Simulation summary

| formula | symmetry | case | method | remark | result |
|---|---|---|---|---|---|
| LaCuMg2S4 | Cmcm, No. 63 | free holes | HSE06+SOC | - | Seebeck coefficient at 900 K and a carrier concentration of 1e+18 cm⁻³ 694 μV K⁻¹; Seebeck coefficient at 900 K and a carrier concentration of 1e+19 cm⁻³ 496 μV K⁻¹; Seebeck coefficient at 900 K and a carrier concentration of 1e+20 cm⁻³ 301 μV K⁻¹; Seebeck coefficient at 900 K and a carrier concentration of 1e+21 cm⁻³ 133 μV K⁻¹ |
| HfZrS6 | Pm, No. 6 | free holes | HSE06+SOC | - | Seebeck coefficient at 900 K and a carrier concentration of 1e+18 cm⁻³ 748 μV K⁻¹; Seebeck coefficient at 900 K and a carrier concentration of 1e+19 cm⁻³ 550 μV K⁻¹; Seebeck coefficient at 900 K and a carrier concentration of 1e+20 cm⁻³ 353 μV K⁻¹; Seebeck coefficient at 900 K and a carrier concentration of 1e+21 cm⁻³ 168 μV K⁻¹ |
| stannite copper zinc silicon selenide | - | conduction-band electrons | HSE06+SOC | - | Seebeck coefficient at 900 K and a carrier concentration of 1e+18 cm⁻³ -421 μV K⁻¹; Seebeck coefficient at 900 K and a carrier concentration of 1e+19 cm⁻³ -237 μV K⁻¹; Seebeck coefficient at 900 K and a carrier concentration of 1e+20 cm⁻³ -130 μV K⁻¹ |
| CuZn2InSe4 | I-42m | electrons | HSE06+SOC | - | Seebeck coefficient at 900 K and a carrier concentration of 1e+18 cm⁻³ -372 μV K⁻¹; Seebeck coefficient at 900 K and a carrier concentration of 1e+19 cm⁻³ -188 μV K⁻¹; Seebeck coefficient at 900 K and a carrier concentration of 1e+20 cm⁻³ -65 μV K⁻¹ |
| sodium cuprate(III) (NaCuO2) | C2/m, No. 12 | conduction-band electrons | HSE06+SOC | - | Seebeck coefficient at 900 K and a carrier concentration of 1e+18 cm⁻³ -746 μV K⁻¹; Seebeck coefficient at 900 K and a carrier concentration of 1e+19 cm⁻³ -548 μV K⁻¹; Seebeck coefficient at 900 K and a carrier concentration of 1e+20 cm⁻³ -352 μV K⁻¹; Seebeck coefficient at 900 K and a carrier concentration of 1e+21 cm⁻³ -172 μV K⁻¹ |
| BiN2F5 | Immm, No. 71 | free holes | r2SCAN+SOC | The holes are so heavy that they may hop rather than move in bands, which the calculation assumes | Seebeck coefficient at 900 K and a carrier concentration of 1e+18 cm⁻³ 887 μV K⁻¹; Seebeck coefficient at 900 K and a carrier concentration of 1e+19 cm⁻³ 689 μV K⁻¹; Seebeck coefficient at 900 K and a carrier concentration of 1e+20 cm⁻³ 490 μV K⁻¹; Seebeck coefficient at 900 K and a carrier concentration of 1e+21 cm⁻³ 291 μV K⁻¹ |
| Na2AuBi | Cmcm, No. 63 | free holes | HSE06+SOC | - | Seebeck coefficient at 900 K and a carrier concentration of 1e+18 cm⁻³ -15 μV K⁻¹; Seebeck coefficient at 900 K and a carrier concentration of 1e+19 cm⁻³ 160 μV K⁻¹; Seebeck coefficient at 900 K and a carrier concentration of 1e+20 cm⁻³ 254 μV K⁻¹; Seebeck coefficient at 900 K and a carrier concentration of 1e+21 cm⁻³ 113 μV K⁻¹ |
| PbB4O7 | Pmn21 | holes | r2SCAN+SOC | - | Seebeck coefficient at 900 K and a carrier concentration of 1e+18 cm⁻³ 748 μV K⁻¹; Seebeck coefficient at 900 K and a carrier concentration of 1e+19 cm⁻³ 549 μV K⁻¹; Seebeck coefficient at 900 K and a carrier concentration of 1e+20 cm⁻³ 354 μV K⁻¹; Seebeck coefficient at 900 K and a carrier concentration of 1e+21 cm⁻³ 176 μV K⁻¹ |
| Ru2ZrSi | Fm-3m | electrons | HSE06+SOC | - | Seebeck coefficient at 900 K and a carrier concentration of 1e+18 cm⁻³ -63 μV K⁻¹; Seebeck coefficient at 900 K and a carrier concentration of 1e+19 cm⁻³ -582 μV K⁻¹; Seebeck coefficient at 900 K and a carrier concentration of 1e+20 cm⁻³ -409 μV K⁻¹; Seebeck coefficient at 900 K and a carrier concentration of 1e+21 cm⁻³ -215 μV K⁻¹ |
| Sr2Sb2O2Se3 | C2/m, No. 12 | conduction-band electrons | r2SCAN+SOC | The undoped crystal's own electrons and holes change the coefficient by 10 μV/K or more up to 10¹⁸ per cm³ at 900 K, and the second set's often at heavier doping and lower temperature too. Those values hang on the gap, and on giving electrons and holes the same relaxation time. r2SCAN usually makes a gap too narrow. HSE06 gives these bands a gap of 1.12 eV | Seebeck coefficient at 900 K and a carrier concentration of 1e+18 cm⁻³ -518 μV K⁻¹; Seebeck coefficient at 900 K and a carrier concentration of 1e+19 cm⁻³ -462 μV K⁻¹; Seebeck coefficient at 900 K and a carrier concentration of 1e+20 cm⁻³ -272 μV K⁻¹; Seebeck coefficient at 900 K and a carrier concentration of 1e+21 cm⁻³ -112 μV K⁻¹ |
| bismuth diselenide (BiSe2) | C2/m, No. 12 | free holes | HSE06+SOC | - | Seebeck coefficient at 900 K and a carrier concentration of 1e+18 cm⁻³ 314 μV K⁻¹; Seebeck coefficient at 900 K and a carrier concentration of 1e+19 cm⁻³ 428 μV K⁻¹; Seebeck coefficient at 900 K and a carrier concentration of 1e+20 cm⁻³ 250 μV K⁻¹; Seebeck coefficient at 900 K and a carrier concentration of 1e+21 cm⁻³ 109 μV K⁻¹ |
| Ca3AsBr3 | Pm-3m | holes | r2SCAN+SOC | - | Seebeck coefficient at 900 K and a carrier concentration of 1e+18 cm⁻³ 629 μV K⁻¹; Seebeck coefficient at 900 K and a carrier concentration of 1e+19 cm⁻³ 432 μV K⁻¹; Seebeck coefficient at 900 K and a carrier concentration of 1e+20 cm⁻³ 245 μV K⁻¹; Seebeck coefficient at 900 K and a carrier concentration of 1e+21 cm⁻³ 111 μV K⁻¹ |
| dysprosium chloride (DyCl3) | Cmcm, No. 63 | conduction-band electrons | HSE06 | - | Seebeck coefficient at 900 K and a carrier concentration of 1e+18 cm⁻³ -651 μV K⁻¹; Seebeck coefficient at 900 K and a carrier concentration of 1e+19 cm⁻³ -453 μV K⁻¹; Seebeck coefficient at 900 K and a carrier concentration of 1e+20 cm⁻³ -260 μV K⁻¹; Seebeck coefficient at 900 K and a carrier concentration of 1e+21 cm⁻³ -102 μV K⁻¹ |
| Cd2ZnO3 | Imm2, No. 44 | free holes | r2SCAN+SOC | The undoped crystal's own electrons and holes change the coefficient by 10 μV/K or more up to 10¹⁸ per cm³ at 300 K, up to 10²⁰ at 600 K and up to 10²⁰ at 900 K, and the second set's often at heavier doping and lower temperature too. Those values, of which some even have their sign reversed, hang on the gap, and on giving electrons and holes the same relaxation time. r2SCAN usually makes a gap too narrow. HSE06 gives these bands a gap of 1.25 eV | Seebeck coefficient at 900 K and a carrier concentration of 1e+18 cm⁻³ -104 μV K⁻¹; Seebeck coefficient at 900 K and a carrier concentration of 1e+19 cm⁻³ -69 μV K⁻¹; Seebeck coefficient at 900 K and a carrier concentration of 1e+20 cm⁻³ 284 μV K⁻¹; Seebeck coefficient at 900 K and a carrier concentration of 1e+21 cm⁻³ 226 μV K⁻¹ |
| Cu2ZnO4 | I41/amd | holes | r2SCAN+SOC | The undoped crystal's own electrons and holes change the coefficient by 10 μV/K or more up to 10¹⁹ per cm³ at 600 K and up to 10²⁰ at 900 K, and the second set's often at heavier doping and lower temperature too. Those values, of which some even have their sign reversed, hang on the gap, and on giving electrons and holes the same relaxation time. r2SCAN usually makes a gap too narrow. HSE06 gives these bands a gap of 2.26 eV | Seebeck coefficient at 900 K and a carrier concentration of 1e+18 cm⁻³ -179 μV K⁻¹; Seebeck coefficient at 900 K and a carrier concentration of 1e+19 cm⁻³ -130 μV K⁻¹; Seebeck coefficient at 900 K and a carrier concentration of 1e+20 cm⁻³ 262 μV K⁻¹; Seebeck coefficient at 900 K and a carrier concentration of 1e+21 cm⁻³ 290 μV K⁻¹ |
| AgScHfS4 | Imma, No. 74 | conduction-band electrons | r2SCAN+SOC | The undoped crystal's own electrons and holes change the coefficient by 10 μV/K or more up to 10¹⁸ per cm³ at 900 K, and the second set's often at heavier doping and lower temperature too. Those values hang on the gap, and on giving electrons and holes the same relaxation time. r2SCAN usually makes a gap too narrow. HSE06 gives these bands a gap of 1.55 eV | Seebeck coefficient at 900 K and a carrier concentration of 1e+18 cm⁻³ -576 μV K⁻¹; Seebeck coefficient at 900 K and a carrier concentration of 1e+19 cm⁻³ -432 μV K⁻¹; Seebeck coefficient at 900 K and a carrier concentration of 1e+20 cm⁻³ -253 μV K⁻¹; Seebeck coefficient at 900 K and a carrier concentration of 1e+21 cm⁻³ -117 μV K⁻¹ |
| Ta2Rh2InSb | I-42d | holes | HSE06+SOC | - | Seebeck coefficient at 900 K and a carrier concentration of 1e+18 cm⁻³ 687 μV K⁻¹; Seebeck coefficient at 900 K and a carrier concentration of 1e+19 cm⁻³ 507 μV K⁻¹; Seebeck coefficient at 900 K and a carrier concentration of 1e+20 cm⁻³ 315 μV K⁻¹; Seebeck coefficient at 900 K and a carrier concentration of 1e+21 cm⁻³ 155 μV K⁻¹ |
| lithium orthotantalate (Li3TaO4) | P2/c, No. 13 | free holes | r2SCAN+SOC | The holes are so heavy that they may hop rather than move in bands, which the calculation assumes | Seebeck coefficient at 900 K and a carrier concentration of 1e+18 cm⁻³ 887 μV K⁻¹; Seebeck coefficient at 900 K and a carrier concentration of 1e+19 cm⁻³ 689 μV K⁻¹; Seebeck coefficient at 900 K and a carrier concentration of 1e+20 cm⁻³ 491 μV K⁻¹; Seebeck coefficient at 900 K and a carrier concentration of 1e+21 cm⁻³ 296 μV K⁻¹ |
| MgSO4·5H2O | P-1 | electrons | r2SCAN+SOC | - | Seebeck coefficient at 900 K and a carrier concentration of 1e+18 cm⁻³ -552 μV K⁻¹; Seebeck coefficient at 900 K and a carrier concentration of 1e+19 cm⁻³ -355 μV K⁻¹; Seebeck coefficient at 900 K and a carrier concentration of 1e+20 cm⁻³ -170 μV K⁻¹ |
| Mg2Cd2TeSe3 | C2, No. 5 | free holes | r2SCAN+SOC | - | Seebeck coefficient at 900 K and a carrier concentration of 1e+18 cm⁻³ 718 μV K⁻¹; Seebeck coefficient at 900 K and a carrier concentration of 1e+19 cm⁻³ 520 μV K⁻¹; Seebeck coefficient at 900 K and a carrier concentration of 1e+20 cm⁻³ 325 μV K⁻¹; Seebeck coefficient at 900 K and a carrier concentration of 1e+21 cm⁻³ 149 μV K⁻¹ |
| PtBe5 | F-43m, No. 216 | free holes | HSE06+SOC | - | Seebeck coefficient at 900 K and a carrier concentration of 1e+18 cm⁻³ 130 μV K⁻¹; Seebeck coefficient at 900 K and a carrier concentration of 1e+19 cm⁻³ 157 μV K⁻¹; Seebeck coefficient at 900 K and a carrier concentration of 1e+20 cm⁻³ 227 μV K⁻¹; Seebeck coefficient at 900 K and a carrier concentration of 1e+21 cm⁻³ 96 μV K⁻¹ |
| cadmium sulfate (CdSO4) | Cmcm, No. 63 | free holes | r2SCAN+SOC | - | Seebeck coefficient at 900 K and a carrier concentration of 1e+18 cm⁻³ 787 μV K⁻¹; Seebeck coefficient at 900 K and a carrier concentration of 1e+19 cm⁻³ 588 μV K⁻¹; Seebeck coefficient at 900 K and a carrier concentration of 1e+20 cm⁻³ 392 μV K⁻¹; Seebeck coefficient at 900 K and a carrier concentration of 1e+21 cm⁻³ 207 μV K⁻¹ |
| anti-Ruddlesden–Popper Ba4As2O | I4/mmm | holes | HSE06+SOC | - | Seebeck coefficient at 900 K and a carrier concentration of 1e+18 cm⁻³ 625 μV K⁻¹; Seebeck coefficient at 900 K and a carrier concentration of 1e+19 cm⁻³ 435 μV K⁻¹; Seebeck coefficient at 900 K and a carrier concentration of 1e+20 cm⁻³ 256 μV K⁻¹; Seebeck coefficient at 900 K and a carrier concentration of 1e+21 cm⁻³ 138 μV K⁻¹ |
| K2SnO2 | P212121, No. 19 | free holes | r2SCAN+SOC | - | Seebeck coefficient at 900 K and a carrier concentration of 1e+18 cm⁻³ 726 μV K⁻¹; Seebeck coefficient at 900 K and a carrier concentration of 1e+19 cm⁻³ 527 μV K⁻¹; Seebeck coefficient at 900 K and a carrier concentration of 1e+20 cm⁻³ 330 μV K⁻¹; Seebeck coefficient at 900 K and a carrier concentration of 1e+21 cm⁻³ 143 μV K⁻¹ |
| Sn3TeSeS | P21/m, No. 11 | conduction-band electrons | HSE06+SOC | - | Seebeck coefficient at 900 K and a carrier concentration of 1e+18 cm⁻³ -237 μV K⁻¹; Seebeck coefficient at 900 K and a carrier concentration of 1e+19 cm⁻³ -282 μV K⁻¹; Seebeck coefficient at 900 K and a carrier concentration of 1e+20 cm⁻³ -136 μV K⁻¹ |
| BaPd(SeO3)2 | C2/c | electrons | HSE06+SOC | - | Seebeck coefficient at 900 K and a carrier concentration of 1e+18 cm⁻³ -792 μV K⁻¹; Seebeck coefficient at 900 K and a carrier concentration of 1e+19 cm⁻³ -594 μV K⁻¹; Seebeck coefficient at 900 K and a carrier concentration of 1e+20 cm⁻³ -395 μV K⁻¹; Seebeck coefficient at 900 K and a carrier concentration of 1e+21 cm⁻³ -191 μV K⁻¹ |
| WMoS4 | Cmm2, No. 35 | conduction-band electrons | r2SCAN+SOC | The undoped crystal's own electrons and holes change the coefficient by 10 μV/K or more up to 10¹⁸ per cm³ at 900 K, and the second set's often at heavier doping and lower temperature too. Those values hang on the gap, and on giving electrons and holes the same relaxation time. r2SCAN usually makes a gap too narrow. HSE06 gives these bands a gap of 1.49 eV | Seebeck coefficient at 900 K and a carrier concentration of 1e+18 cm⁻³ -685 μV K⁻¹; Seebeck coefficient at 900 K and a carrier concentration of 1e+19 cm⁻³ -554 μV K⁻¹; Seebeck coefficient at 900 K and a carrier concentration of 1e+20 cm⁻³ -359 μV K⁻¹; Seebeck coefficient at 900 K and a carrier concentration of 1e+21 cm⁻³ -176 μV K⁻¹ |
| scheelite-type yttrium orthovanadate | - | free holes | r2SCAN+SOC | - | Seebeck coefficient at 900 K and a carrier concentration of 1e+18 cm⁻³ 856 μV K⁻¹; Seebeck coefficient at 900 K and a carrier concentration of 1e+19 cm⁻³ 658 μV K⁻¹; Seebeck coefficient at 900 K and a carrier concentration of 1e+20 cm⁻³ 460 μV K⁻¹; Seebeck coefficient at 900 K and a carrier concentration of 1e+21 cm⁻³ 263 μV K⁻¹ |
| BaPdO3 | P63mc, No. 186 | conduction-band electrons | HSE06+SOC | - | Seebeck coefficient at 900 K and a carrier concentration of 1e+18 cm⁻³ -828 μV K⁻¹; Seebeck coefficient at 900 K and a carrier concentration of 1e+19 cm⁻³ -630 μV K⁻¹; Seebeck coefficient at 900 K and a carrier concentration of 1e+20 cm⁻³ -432 μV K⁻¹; Seebeck coefficient at 900 K and a carrier concentration of 1e+21 cm⁻³ -236 μV K⁻¹ |
| AgHgSBr | Pmma, No. 51 | conduction-band electrons | r2SCAN+SOC | - | Seebeck coefficient at 900 K and a carrier concentration of 1e+18 cm⁻³ -496 μV K⁻¹; Seebeck coefficient at 900 K and a carrier concentration of 1e+19 cm⁻³ -300 μV K⁻¹; Seebeck coefficient at 900 K and a carrier concentration of 1e+20 cm⁻³ -126 μV K⁻¹ |
| monoclinic lithium metavanadate | - | free holes | r2SCAN+SOC | The holes are so heavy that they may hop rather than move in bands, which the calculation assumes | Seebeck coefficient at 900 K and a carrier concentration of 1e+18 cm⁻³ 858 μV K⁻¹; Seebeck coefficient at 900 K and a carrier concentration of 1e+19 cm⁻³ 660 μV K⁻¹; Seebeck coefficient at 900 K and a carrier concentration of 1e+20 cm⁻³ 461 μV K⁻¹; Seebeck coefficient at 900 K and a carrier concentration of 1e+21 cm⁻³ 263 μV K⁻¹ |
| Ca2Ag3AsO6 | C2/m, No. 12 | conduction-band electrons | r2SCAN+SOC | - | Seebeck coefficient at 900 K and a carrier concentration of 1e+18 cm⁻³ -558 μV K⁻¹; Seebeck coefficient at 900 K and a carrier concentration of 1e+19 cm⁻³ -362 μV K⁻¹; Seebeck coefficient at 900 K and a carrier concentration of 1e+20 cm⁻³ -177 μV K⁻¹ |